unimolecular rate theory on ωB97M-V//PBE0-D3(BJ) gives gaseous MoO2F (10 Pa in 100 Pa of N2) (remark: this method missed its lab check on main-group rates) a common logarithm of the upper bound to the total one-step unimolecular thermal decomposition rate in s⁻¹ at 100 °C of -65.1, a common logarithm of the upper bound to the total one-step unimolecular thermal decomposition rate in s⁻¹ at 200 °C of -48.5, a common logarithm of the upper bound to the total one-step unimolecular thermal decomposition rate in s⁻¹ at 300 °C of -37.8 and a common logarithm of the upper bound to the total one-step unimolecular thermal decomposition rate in s⁻¹ at 400 °C of -30.4.
rev-vdW-DF2 predicts that the O-transfer step from adsorbed CH2C(O)O to the Cu(111) surface, CH2C(O)O* → CH2CO* + O* (remark: this method missed its lab check; the top lies below the separated reactants or products) has an activation energy (E_a) relative to the adsorbed reactant state of 0.92 eV.
r2SCAN + transition-state theory with a kT/h prefactor predicts that an O monovacancy close to the am-Al2O3/beta-Ga2O3(-201) heterointerface (1.1 Å into the β-Ga2O3 from interface 1, total charge +2, reaction: H in the O vacancy + H on a nearby anion → the vacancy + H2) (remark: one path at one site in one model; the reactants have a lower arrangement; not checked against measurements) has a log10 of the ZPE-corrected forward rate constant in s⁻¹ at 125 °C of 9.3 and a log10 of the ZPE-corrected forward rate constant in s⁻¹ at 400 °C of 11.0.
DFT (r2SCAN) gives an O atom (neighbours Ga at 1.81 Å (which has 4 O), In at 2.04 Å (4 O), Zn at 2.40 Å (5 O); 3.43 Å from the defect) at an O vacancy (charge 0; the missing O was bonded to 1 In and 2 Zn; nearest metals In at 2.0 Å, Zn at 2.2 Å, Zn at 2.6 Å, Ga at 3.1 Å and Ga at 3.3 Å) in low-density a-InGaZnO4 (ρ = 4.75 g/cm³) (remark: not checked against measurements; a learned potential made the glass; includes a lasting rearrangement of the glass; with the core hole its sign may differ) an initial-state chemical shift of the O 1s binding energy from its mean in the defect-free film of -0.72 eV and an initial-state O 1s core-level shift (CLS) from the same atom's binding energy in the pristine structure of -0.62 eV.
r2SCAN + Boltzmann transport gives alpha-Ca an electron mean free path λ at 295 K, from the ρλ product and the phonon-limited resistivity of 21.1 nm and a λ_e (current-weighted, T = 295 K) of 22.9 nm.
r2SCAN with HSE06 band edges gives sulfur incorporated on the fluorine sublattice in fluorite CaF2 (remark: a further charge may be stable; the carriers may be the host's own; a charge may not be stable; this method missed its lab check) a highest stable defect charge state of 5 e.
HSE06 on r2SCAN geometries gives an O atom (bonded to 3 In at 2.06 to 2.24 Å) in amorphous In-Zn oxide (In:Zn = 5:1) (defect-free, quenched sample 1) (remark: such values missed their lab check; a learned potential made the glass) a C_Q(¹⁷O) of 5.64 MHz.
HSE06 on r2SCAN geometries gives an H atom (of a hydroxyl; nearest O at 0.988 and 1.63 Å; its O has Ga at 1.91 Å (which has 5 O), Zn at 2.38 Å (5 O), In at 2.44 Å (4 O)) at interstitial H (charge -1; as a hydroxyl; nearest metals Ga at 2.4 Å, Ga at 2.5 Å, Zn at 2.6 Å, Zn at 2.7 Å and In at 2.8 Å) in amorphous InGaZnO_x (In/Ga/Zn molar ratio 1/3/2) (remark: such values missed their lab check, which had only other elements; a learned potential made the glass; metals trap two of the electrons, and in HSE06 such forms are almost never as stable as charge +1) a quadrupolar coupling C_Q(²H) of 0.214 MHz and an asymmetry η_Q of the quadrupole coupling tensor of 0.10.
RPBE gives Al in Fm-3m (relaxed [111] tensile loading at a fixed hydrostatic pressure of −2 GPa, stress and strain measured from equilibrium at that pressure) (remark: past the first instability in r2SCAN) a tensile stress (true) at 32.5% extension of 8.15 GPa and a tensile stress (true) at 35% extension of 7.99 GPa.
ωB97M-V//PBE0-D3(BJ) gives the gas-phase reaction InCl2(OEt) → InHCl2 + MeCHO (remark: not checked against measurements) a Δ‡H at 298 K (one step) of 116.4 kJ mol⁻¹, a single-step Gibbs free energy barrier at 298 K and 1 bar of 118 kJ mol⁻¹, a single-step Gibbs free energy barrier at 500 K and 1 bar of 119 kJ mol⁻¹ and a single-step Gibbs free energy barrier at 700 K and 1 bar of 118 kJ mol⁻¹.
ωB97M-V//PBE0-D3(BJ) gives gaseous PdCp(allyl) a spin multiplicity of the lowest-energy spin state of 1.
rev-vdW-DF2 with spin-orbit coupling predicts that a parallel bilayer of GaSe-type AlS on H-MoTe2 in AbA CaaC stacking (atomic planes listed from the bottom, A/B/C for anions, layers strained to share one in-plane unit cell) (remark: not checked against measurements) has a vacuum-aligned VBM at K (upper-side vacuum) of -4.939 eV, a contribution of layer 1 from the bottom to the valence band maximum of 100 %, a contribution of layer 2 from the bottom to the valence band maximum of 0.00 %, a conduction band minimum at K relative to the top vacuum level of -4.303 eV, a CBM weight on layer 1 from the bottom of 3 % and a CBM weight on layer 2 from the bottom of 97 %.
PBEsol ΔSCF on r2SCAN+rVV10 geometries gives an F atom (bonded to Ti, and to Si of the surface; one of 2 alike) of intact adsorbed TiF4 on bare CoSi2(111), ending in a Si-Co-Si trilayer (coverage 0.91 per nm²) (remark: not checked against measurements) a ΔBE(F 1s) vs. F bonded to Ti in TiF4(g) (adsorbate-free surface work function Φ added) of -2.01 eV.
HSE06+rVV10 on r2SCAN+rVV10 geometries gives isolated titanium atom on a free-standing hexagonal BN monolayer with a quadruple vacancy, formed by removing one B atom and the three atoms bonded to it (initial adsorption site, periodic layer of 68 atoms per supercell) an absolute HOMO level on the vacuum scale, atom side of -3.37 eV and a lowest unoccupied level relative to vacuum on the atom side of -2.35 eV.
rev-vdW-DF2 predicts that Mo((CH3)3CN)Cl adsorbed on Mo(110) has a C–N bond distance in the adsorbate of 1.52 Å and a Mo–Cl bond distance in the adsorbate of 2.41 Å.
r2SCAN-D4//ωB97X-D3(BJ) predicts that the gas-phase dissociative electron attachment e⁻ + CH2CHO → CHCHO + H⁻ (parent molecule: vinoxy radical) (remark: not checked against measurements; a species has a lower, rearranged form) has a minimum energy thermochemically required for the reaction at 0 K of 3.86 eV.
DFT (r2SCAN) predicts that an In atom (bonded to 6 O; to 5 O without the defect; 3.31 Å from the defect) at an O vacancy holding one H (charge -1; as H on metal; the missing O was bonded to 4 Zn; nearest metals Zn at 1.3 Å, Zn at 1.7 Å, Zn at 1.7 Å, Zn at 2.8 Å and In at 3.3 Å) in amorphous In-Zn oxide (In:Zn = 1:3) (remark: such values missed their lab check, which had only other elements; a learned potential made the glass; it may ionize in a larger cell; metals trap two of the electrons, and in HSE06 such forms are almost never as stable as charge +1; includes a lasting rearrangement of the glass) has a QCC C_Q for In-115 of 138 MHz and an asymmetry η_Q of the quadrupole coupling tensor of 0.40.
DFT (r2SCAN) gives an O atom (bonded to 1 In and 2 Ga; 2.89 Å from the defect) at an O vacancy holding one H (charge -1; as H on metal; the missing O was bonded to 3 Ga; nearest metals Ga at 1.8 Å, Ga at 1.9 Å, Ga at 2.2 Å, Ga at 3.3 Å and Ga at 3.9 Å) in amorphous In-Ga oxide (In:Ga = 1:5) (remark: such values missed their lab check; a learned potential made the glass; metals trap two of the electrons, and in HSE06 such forms are almost never as stable as charge +1) a C_Q(¹⁷O) of 5.01 MHz and an asymmetry η_Q of the quadrupole coupling tensor of 0.38.
ωB97M-V/C-PCM//B3LYP-D4 gives the oxidation of the Si-Si bond in the silicon cluster model Si(SiH3)3-SiH3 by H2O2 in aqueous solution (3 additional explicit water molecules, 1 M etchant, stepwise oxidation) (remark: this method missed its lab check) a ΔG‡(25 °C, largest rise from reactants or any earlier minimum) of 140.7 kJ mol⁻¹ and a log10(k_Eyring/s⁻¹) per bond at 25 °C with 1 mol/L etchant of -11.9.
r2SCAN ΔSCF predicts that scandium incorporated on the tin sublattice in rutile SnO2 (charge -1, atom: Sn with 6 O at 2.04 to 2.08 Å, 3.2 Å from the defect) (remark: such values missed their lab check, which had only other elements) has a change in tin 3d binding energy from its perfect-crystal value of -0.49 eV, a Sn 3d initial-state CLS vs. defect-free bulk of -0.49 eV and a final-state term of the Sn 3d CLS (referenced to the defect-free bulk) of 0.00 eV.
rev-vdW-DF2 predicts that interstitial O at the coincidence interface of Si-terminated CoSi2(111) with two sheets of graphene (interfacial area of 1.10 nm² per solute, 3:7 surface-cell matching, rotated 10.9°, strains of 0.1% and 0.1% applied to the graphene) (remark: not checked against measurements; an idealized interface, with no sites tried inside the graphene) has a lowest segregation energy relative to an interstitial site in bulk CoSi2 (negative = favored) of -1.36 eV.
ωB97M-V/C-PCM//B3LYP-D4 predicts that HBr-mediated Ga–Sb bond scission in the GaSb model cluster Ga(OH)2(H2O)-SbH2 in water (direct reaction with 1 M pre-associated etchant without forming an adduct, 3 extra explicit solvent waters) (remark: this method missed its lab check; the change with temperature is unreliable; a lower path may exist; the metal has fewer neighbors than in many solids, so may react far more easily than its film; the metal may hold too few waters; ωB97M-V's barriers on metals are below measured ones) has a log₁₀(k_TST/s⁻¹) per bond (80 °C, [preassociated etchant] = 1 M) of -2.6.
HSE06-D3(BJ)//r2SCAN+rVV10 gives the ligand transfer F* + Sn(acac)2 → acac* + SnF(acac), which hands acac to a top Al atom (originally bonded to 5 F) on (11-20)-oriented α-AlF3 (in-plane supercell area: 1.39 nm2) (remark: not checked against measurements) an energy of adsorption before the reaction step (negative if bound) of -2.32 eV, a ΔE_r from isolated reactants to desorbed products of -1.74 eV, a reaction energy to the adsorbed products, referenced to the separated reactants, excluding desorption of -1.82 eV and a product desorption energy of 0.07 eV.
RPBE//r2SCAN+rVV10 predicts that the etch step *AlF3 + HF(g) → *AlF3-F + H (on 1 O) (HF splitting its H-F bond) on fluorinated α-Al2O3(0001), with 15.3 bridging F per nm² (1.37 nm² cell) (remark: not checked against measurements; a surface atom is also pulled from its site; the reacting atom has left the lattice) has a product energy minus the sum of the isolated reactant energies of 0.28 eV.